DFT results

## product complex of the gas-phase ligand exchange Ni(tmeda)Cl2 + AlI3 → Ni(tmeda)ClI + AlClI2, triplet; tmeda: tetramethylethylenediamine
PBE0-D3(BJ)//ωB97X-D3(BJ) results
remark: not checked against measurements
enthalpy at 298 K relative to the separated reactants: -163.3 kJ/mol

## reactant complex of the gas-phase protolysis Al(CH3CH(CH3)O)(CH3)(NH2) + NH3 → Al(CH3CH(CH3)O)(NH2)2 + CH4, singlet state
PBE0-D3(BJ)//ωB97X-D3(BJ) results
remark: not checked against measurements
enthalpy at 298 K relative to the separated reactants: -95.5 kJ/mol

## pre-reaction complex of the gas-phase protolysis Ti(CH3)Cl3 + (CH3)2NNH2 → Ti(CH3N(CH3)NH)(CH3)Cl2 + HCl, singlet state
PBE0-D3(BJ)//ωB97X-D3(BJ) results
remark: not checked against measurements
enthalpy at 298 K relative to the separated reactants: -63.9 kJ/mol

## the reactant complex of the gas-phase oxidative addition MoBr4 + CH3CH2I → Mo(C2H5)Br4I, triplet
r2SCAN-D4//ωB97X-D3(BJ) results
remark: not checked against measurements
enthalpy at 298 K relative to the separated reactants: -23.7 kJ/mol